Simulation summary

compound	symmetry	system	theory	remark	result
slab of Ge(111) whose top-layer atoms are each capped with one Cl	-	etch step (*Ge)3GeCl + H2O(g) + H2O(g) → (*Ge)3Ge(OH) + HCl(g) + H2O(g) (H2O replacing Cl, with a second H2O as the proton's relay), supercell cross-section 1.25 nm²	transition-state theory on r2SCAN+rVV10	this method missed its lab check on barriers; a lower path may exist; the products lie above the transition state	log10 of the rate constant of crossing the barrier in s⁻¹ (from the adsorbed state, 25 °C) -2.4; log10 of the rate constant of crossing the barrier in s⁻¹ (from the adsorbed state, 250 °C) 2.4; log10 of the rate constant of crossing the barrier in s⁻¹ (from the adsorbed state, 600 °C) 4.9
an O vacancy with added NH near the interface of amorphous HfO2 on amorphous InGaZn4O7	-	0.6 Å into the amorphous InGaZn4O7 from interface 1	r²SCAN	one site in one model; not checked against measurements	binding energy (positive if bound) relative to a free NH radical (charge +1 before and after) 3.96 eV; binding energy (positive if bound) relative to a free NH radical (charge 0 before and after) 5.57 eV
the aqueous equilibrium [Zn(NH3)2(H2O)4]²⁺ ⇌ [Zn(NH3)2(OH)(H2O)2]⁺ + H2O + H⁺	-	-	DLPNO-CCSD(T)/CBS//B3LYP-D4 plus ωB97M-V/SMD solvation with no outer waters and a literature proton hydration energy	the same calculation in ωB97M-V/SMD missed its lab check; the method's mean absolute error on like measurements is 4.4 log units	pKa at 25 °C 5.4
brookite TiO2 with 5 Zr for Ti in 8 formula units	-	one quasi-random cell, stress-free	DFT-LDA	the same calculation in r2SCAN+rVV10 missed its lab check; these methods wrongly put other TiO2 phases below rutile; the brookite cell's phonons weren't tested	energy relative to the rutile phase -37.4 meV per formula unit
β-Si3N4(0001) with 6.0 NH2 and 6.0 NH per nm²	-	reaction N-H* + Si2Cl6 → N-Si(SiCl3)Cl2* + HCl (first ligand exchange; SiCl3 = trichlorosilyl), 1.50 nm² cell	ωB97M-V//r2SCAN+rVV10	r2SCAN+rVV10 missed its lab check on barriers; other bonds change too	reverse barrier (from the adsorbed products) 1.03 eV; overall barrier (largest rise from any state to a later one, desorption included) 0.79 eV
Ir(111)/CoSi(001) (fcc/B20) heterointerface	-	from bottom to top, interface supercell of 15:5 surface cells, strain no more than 1%, close-packed rows 3° off those of the crystal before	PBEsol + Landauer transport	the same calculation in r2SCAN missed its lab check on sharp joins of pure metals; an idealized interface; sensitive to the cell, as the crystal has few channels; its magnetic state is unsure	specific resistance 16.7 fΩ m²; mean electron reflection probability (incident from the lower Ir) 97.8 %; mean electron reflection probability (incident from the upper CoSi) 43.2 %; Landauer conductance per area 0.04225 ×10¹⁵ S/m²
amorphous In-Zn mixed oxide with a molar In-to-Zn ratio of 1:1	-	O atom (bonded to 3 In and 1 Zn at 1.93 to 2.19 Å), pristine structure from quench run 4	HSE06 on r2SCAN geometries	such values missed their lab check; a learned potential made the glass	quadrupole coupling C_Q of ¹⁷O -2.48 MHz
monoclinic ScAl7N8 (scandium aluminum nitride)	Cm	Mo at an interstitial site (Mo(i)), ordered phase of the alloy, optimal growth conditions for incorporation, Mo chemical potential 0 eV relative to its elemental reference	r2SCAN with HSE06 band edges	a lower state may be missing; an unsure finite-size correction; not checked against measurements	formation energy with Fermi level at valence band top (charge +6) -2.22 eV; formation energy with Fermi level at valence band top (charge +5) -2.23 eV; formation energy with Fermi level at valence band top (charge +4) -1.30 eV; formation energy with Fermi level at valence band top (charge +3) -0.33 eV; formation energy with Fermi level at valence band top (charge +2) 1.68 eV; formation energy with Fermi level in mid gap 7.03 eV
3C-SiC	F-43m	Zn substitutional on Si (Zn(Si)), charge q = 0, 2S = 2, n_def = 1×10²⁰ cm⁻³	r2SCAN + T-matrix and Boltzmann transport	this method missed its lab check; leaves out scattering by the defect's spin or reorientation; may not be converged in the phonon mesh; rough, as its spin state depends on the k-points	reduction of the lattice thermal conductivity at 300 K 62 %; added thermal resistivity at 300 K 3.2 m K/kW
Σ7 (321)[-111] symmetric tilt grain boundary in CsCl-type NiAl	-	-	r²SCAN	-	shortest Al-Al distance 2.64 Å; shortest Al-Ni distance 2.34 Å; shortest Ni-Ni distance 2.56 Å
InGaZnO4 in a low-density amorphous state at 4.75 g/cm³	-	In atom (neighbours O at 2.09, 2.09, 2.12, 2.13 and 2.23 Å; nearest metal Ga at 2.98 Å; 2.83 Å from the defect) at interstitial H (charge 0; as H on metal; nearest metals Zn at 1.7 Å, In at 2.6 Å, In at 2.8 Å, In at 3.0 Å and Ga at 3.2 Å)	r²SCAN	a learned potential made the glass; the structure isn't a minimum in HSE06; this form is never the stable one in HSE06	net s spin on the atom (in its PAW sphere) -0.002 electrons; net p spin on the atom (in its PAW sphere) -0.002 electrons; net d spin on the atom (in its PAW sphere) 0.000 electrons
slab of Si(110) whose top-layer atoms are each capped with one H	-	etch step (*Si)(*SiH)2Si(OH) + H2O(g) + H2O(g) → (*Si)(*SiH)Si(OH)2 + *SiH2 + H2O(g) (H2O breaking the Si-Si chain bond, with a second H2O as the proton's relay), supercell cross-section 1.25 nm²	HSE06-D3(BJ)//r2SCAN+rVV10	its k-points omit Γ, so the gap may be too wide	computed gap of the thin slab with its surface states (before the step) 2.51 eV; highest occupied level of the slab (before the step, relative to vacuum) -5.63 eV; lowest unoccupied level of the slab (before the step, relative to vacuum) -3.12 eV; computed gap of the thin slab with its surface states (at the transition state) 2.41 eV; computed gap of the thin slab with its surface states (after the step, with any gaseous product gone) 2.48 eV; highest occupied level of the slab (after the step, with any gaseous product gone, relative to vacuum) -5.43 eV
(Mo_Te–V_Te) pair, both in one Te plane, in free-standing trigonal-prismatic (2H) monolayer MoTe2	-	-	dielectric-dependent range-separated hybrid r2SCAN	the same atoms are lower as another defect; such values missed their lab check	transition level above valence band (+1/0) 0.44 eV; transition level below conduction band (+1/0) 1.47 eV; transition level relative to the vacuum level (+1/0) -4.96 eV; transition level above valence band (0/-1) 1.07 eV; transition level below conduction band (0/-1) 0.84 eV; transition level relative to the vacuum level (0/-1) -4.33 eV
t-phase Hf0.5Zr0.5O2 (space group P42/nmc) with 37.5 cation% Ce	-	fully relaxed, single Ce12Hf10Zr10O64 SQS	HSE	not checked against measurements; the tetragonal cell is distorted, and is tetragonal only on average	computed band gap (counting any defect levels) 3.88 eV
Si-C cleavage by HF(aq) in Si(CH2SiH3)(OH)2-CH2SiH3 (cluster model for SiC or SiCO)	-	dissociative mechanism, 3 additional explicit waters, etchant concentration 1 mol/L	r2SCAN-D4/SMD//B3LYP-D4	this method missed its lab check; the change with temperature is unreliable	log10 of the Eyring rate per bond in s⁻¹ (80 °C, 1 mol/L of etchant) -8.1
cubic Rh	Fm-3m	free-standing (111) slab, 2.2 nm thick,, 10 ML thick	r²SCAN	magnetic here, unlike the bulk, perhaps spuriously; functionals differ widely on its moments	largest atomic magnetic moment 0.27 μB; lowest atomic magnetic moment (negative if opposed to the largest) -0.27 μB; net sum of the atomic magnetic moments (per 10-atom cell) 0.00 μB
(010)-oriented NiSi (Pnma axes, b shortest) with 0.9 iodine atoms per square nanometer adsorbed on its previously bare surface	-	reaction 1/2 I2(g) → I(surface), 1.13 nm^2 surface supercell	rev-vdW-DF2//r2SCAN+rVV10	not checked against measurements; the starting surface has a lower form	mean reaction energy (from zero up to this coverage) -1.61 eV
gas-phase dissociative ionization e⁻ + As(OMe)3 → As(OMe)2⁺ + OCH3 + 2 e⁻	-	-	PBE0-D3(BJ)//ωB97X-D3(BJ)	not checked against measurements	thermochemical threshold energy at 0 K 10.11 eV
gas-phase reaction CHCCHCHCCH → CHCCCCCH + H2	-	-	CCSD(T)//PBE0-D3(BJ)	not checked against measurements	reaction enthalpy at 298 K 161.5 kJ/mol
(11-20)-cut slab of B4 (wurtzite, P63mc) GaN with 16 cationic layers and vacuum on both sides	-	uncovered surfaces	r2SCAN+rVV10	not checked against measurements	mean bond length in cation layer 1 (counted from the surface, mean of both faces) 1.869 Å; mean bond length in cation layer 2 (counted from the surface, mean of both faces) 1.945 Å; mean bond length in cation layer 3 (counted from the surface, mean of both faces) 1.954 Å; mean bond length in cation layer 4 (counted from the surface, mean of both faces) 1.947 Å; mean bond length in cation layer 5 (counted from the surface, mean of both faces) 1.948 Å; mean bond length in cation layer 6 (counted from the surface, mean of both faces) 1.948 Å
gas-phase dissociative electron attachment e⁻ + dmp → (CH3)2NCH2CH2 + CH2⁻	-	parent molecule: 3-dimethylaminopropyl radical	PBE0-D3(BJ)//ωB97X-D3(BJ)	not checked against measurements	thermochemical threshold energy at 0 K 3.62 eV
hydroxylated monoclinic ZrO2(-111) surface (4.5 bridging OH/nm²)	-	Zr atom (in C9H24N3Zr; bonded to 3 N, and to 2 O of the surface) of the adsorbed product of the step O-H* + Zr(NEtMe)4 → O-Zr(NEtMe)3* + HNEtMe, surface coverage 0.75 nm⁻²	HSE06 ΔSCF on r2SCAN+rVV10 geometries	its lab check passed, but had no case like this; the product may have lower forms; less sure for a transition metal in a compound	core-level Zr 3d5/2 binding-energy shift (relative to the substrate's own line) -0.85 eV
gas-phase electron-impact dissociative ionization GeH3(CF3) + e⁻ → H⁺ + GeH2(CF3) + 2e⁻	-	-	ωB97M-V//ωB97X-D3(BJ)	not checked against measurements	thermochemical threshold energy at 0 K 17.04 eV
amorphous Al2O3 with 7.2 OH per nm²	-	reaction O-H* + AlMe2(OiPr) → O-AlMe(OiPr)* + CH4 (AlMe2(OiPr) = isopropoxodimethylaluminium) at a full inhibitor layer of aniline (bound by aniline + OH* → C6H6N* + H2O; 4.5 per nm²), less one molecule per cell,, 1.11 nm² cell	rev-vdW-DF2//r2SCAN+rVV10	not checked against measurements; an unconfirmed saddle; one patch of a glass that a learned potential made; other bonds change too; the slab has a lower form	transition-state energy (relative to the separated reactants) -0.21 eV; activation barrier (from the adsorbed state) 0.61 eV; shift of the transition-state energy by the inhibitor (inhibited less uninhibited surface, each at its best site) 1.39 eV
an adlayer of CN on Ru(10-11)	-	0.93 nm² cell	optB88-vdW//rev-vdW-DF2	-	mean formation energy per adsorbate (1.1 per nm², against CH4(g), NH3(g) and H2(g)) 1.13 eV; mean formation energy per adsorbate (2.2 per nm², against CH4(g), NH3(g) and H2(g)) 1.14 eV; mean formation energy per adsorbate (3.2 per nm², against CH4(g), NH3(g) and H2(g)) 1.19 eV; mean formation energy per adsorbate (4.3 per nm², against CH4(g), NH3(g) and H2(g)) 1.29 eV; mean formation energy per adsorbate (5.4 per nm², against CH4(g), NH3(g) and H2(g)) 1.46 eV; mean formation energy per adsorbate (7.6 per nm², against CH4(g), NH3(g) and H2(g)) 1.72 eV
amorphous In-Ga mixed oxide with a molar In-to-Ga ratio of 3:1	-	O atom (bonded to 4 In; 2.86 Å from the defect) at an O vacancy holding two H (charge +2; as one H on metal and a hydroxyl; the missing O was bonded to 2 In and 2 Ga; nearest metals Ga at 2.0 Å, In at 2.2 Å, Ga at 2.2 Å, In at 2.7 Å and Ga at 3.4 Å)	LAK on r2SCAN geometries	such values missed their lab check; a learned potential made the glass	quadrupole coupling C_Q of ¹⁷O -2.55 MHz
tetragonal IrO2 (iridium oxide)	P42/mnm	vacancy-assisted Cu migration, substitutional on the Ir site, paired with V_Ir	r²SCAN	a structure wasn't relaxed in its final electronic state	Bader charge of Cu (at the transition state) 1.24 e; magnetic moment of Cu (at the transition state) 0.65 μB; relaxation volume (at the transition state) 0.4 Å³; shortest Cu-O distance (at the transition state) 1.94 Å
180-degree domain wall lying in (010) in ferroelectric Pca21 HfO2	-	wall model: tetragonal pattern reversed, polar layers in register (local Pbca symmetry), ε_biaxial = +1% across the polar axis	HSE06 on r2SCAN+rVV10 geometries	not checked against measurements	computed band gap (of a single domain, on the supercell's k-mesh) 6.10 eV; computed band gap (with the walls, on the supercell's k-mesh) 5.99 eV; valence band edge relative to a single domain's -0.01 eV; conduction band edge relative to a single domain's -0.12 eV
F-terminated bixbyite In2O3(111) (3.4 F nm⁻²)	-	ligand transfer F* + HI → I* + HF, which hands I to a top In atom (originally bonded to 3 O and 3 F), 1.78 nm^2 surface supercell	transition-state theory on r2SCAN+rVV10	this method missed its lab check on barriers	log10 of the rate of crossing the barrier in s⁻¹ (from the gas at 1 Torr, per free site, 150 °C) -0.7; log10 of the rate of crossing the barrier in s⁻¹ (from the gas at 1 Torr, per free site, 250 °C) -0.1; log10 of the rate of crossing the barrier in s⁻¹ (from the gas at 1 Torr, per free site, 350 °C) 0.3; log10 of the rate constant of crossing the barrier in s⁻¹ (from the adsorbed state, 150 °C) 5.8; log10 of the rate constant of crossing the barrier in s⁻¹ (from the adsorbed state, 250 °C) 7.0; log10 of the rate constant of crossing the barrier in s⁻¹ (from the adsorbed state, 350 °C) 7.8
TiN(001)/amorphous SiO2/TiN(001) with an excess of 1.7 O atoms nm⁻²	-	Si atom (bonded to 3 O at 1.62 to 1.72 Å and 1 Si at 2.36 Å; 1.3 Å from the defect's centre; 3.5 Å into the amorphous SiO2 from the electrode's outer plane) at an O vacancy (3.8 Å into the amorphous SiO2 from the electrode's outer plane) in a stack	r²SCAN	one small model of the interface	Bader charge of Si (ground state) 2.41 e; gain of electrons on the atom with a core hole (in the bands within about 1 eV of the Fermi level) 0.10
cleavage of the SiF-Si bond beneath the dimer of the H-capped Si9 cage model of Si(100) by OH⁻ in water	-	microsolvated by 3 extra waters, 1 mol/L etchant, associative route	B3LYP-D4/C-PCM	this method missed its lab check	Gibbs energy rise at 25 °C (between the two points that set ωB97M-V's barrier) 44.1 kJ/mol
aqueous ligand substitution [Zr(OH)4(H2O)2] + HF → [ZrF(OH)3(H2O)2] + H2O	-	-	DLPNO-CCSD(T)/CBS//B3LYP-D4 plus ωB97M-V/SMD solvation with no outer waters	not checked against measurements, and ωB97M-V/SMD's mean absolute error on binding constants is 8.1 log units	log10 of the equilibrium constant at 25 °C 11.4